Simulation summary

Calculations on a (10$\bar{1}$0) slab of CaMgCu in #189 (film thickness 19.5 Å) with GGA-PBEsol yield a work function Φ of 2.86 eV. With r²SCAN, we obtain for a (11$\bar{2}$0) slab of InSnSb in #160 (film thickness 6.3 Å) a work function Φ of 4.11 eV. Calculations on the (110) surface of Sr2CaMg3 in P4/mmm (11.5 Å film) with GGA-PBEsol yield a work function Φ of 2.93 eV. With GGA-PBEsol, we obtain for a (10$\bar{1}$0) slab of Zr$_2$MoB$_6$ in #191 (film thickness 18.6 Å) a work function Φ of 4.23 eV. With r²SCAN, we obtain for a (110) slab of TaAu$_2$Cu (t ≈ 8 Å, outermost Au atoms replaced with Li) a work function Φ of 3.40 eV. With HSE, we obtain for a (100) slab of CuAl2-type AgIn$_2$ (film thickness 10.2 Å) a work function Φ of 3.85 eV. Calculations on a (010) slab of ScRh$_6$Ga$_5$ in #65 (film thickness 12.8 Å) with optB88-vdW yield a work function Φ of 5.12 eV. With GGA-PBEsol, we obtain for a (100) slab of LaFe$_2$AlO$_6$ in #44 (film thickness 8.4 Å) a work function Φ of 5.44 eV. With SOGGA, we obtain for a niobium-for-platinum substitution (site 2 of 2) in a sheet of HfPt$_3$Se$_8$ (1 in every 9 substituted) a work function Φ of 4.73 eV. With rVV10, we obtain for a free-standing 2D crystal of O3-CoO$_2$ (1L nanosheet) a work function Φ of 7.81 eV. Calculations on a (110) slab of LiNbOsSn in #216 (film thickness 13.4 Å) with r2SCAN+D3(BJ)-ATM+SOC yield a work function Φ of 3.94 eV. Calculations on a (110) slab of CoFe in #221 (film thickness 5.9 Å) with TM yield a work function Φ of 5.00 eV.